Simulation summary

Within PBEsol on HSE06 geometries, Si on C's site in 3C-SiC (space group F-43m) (3C polytype, charge +1, spin 1/2, about Cs symmetry, nucleus: C with 4 Si at 1.85 to 1.91 Å, 3.15 Å from the atom with the most spin, mean of 2 alike) is found to have an isotropic ¹³C hyperfine coupling a of 7.32 MHz, an axial ¹³C hyperfine coupling b (A∥ = a + 2b) of 6.52 MHz and a net spin on the atom (in its Voronoi cell) of 0.061 electrons. Within HSE06, the S–vacancy pair (S<sub>C</sub>–v<sub>C</sub>) in diamond (carbon) (charge -1, spin 1/2, about D3d symmetry, nucleus: C with 4 C at 1.54 to 1.56 Å, 4.42 Å from the atom with the most spin, mean of 6 alike) is found to have an isotropic ¹³C hyperfine coupling a of 7.67 MHz, an axial ¹³C hyperfine coupling b (A∥ = a + 2b) of 1.08 MHz, a net spin on the atom (in its Voronoi cell) of 0.009 electrons, a net s spin on the atom (in its PAW sphere) of 0.001 electrons and a net p spin on the atom (in its PAW sphere) of 0.004 electrons. The C-S pair (C<sub>B</sub>–S<sub>N</sub>) in cubic boron nitride (charge +1, spin 1/2, about C3v symmetry, nucleus: C with 3 N at 1.46 Å and 1 S at 1.99 Å, part of the defect and with the most spin) was studied in PBEsol on HSE06 geometries, where its isotropic ¹³C hyperfine coupling a equals 63.8 MHz, its axial ¹³C hyperfine coupling b (A∥ = a + 2b) equals 55.0 MHz and its net spin on the atom (in its Voronoi cell) equals 0.409 electrons.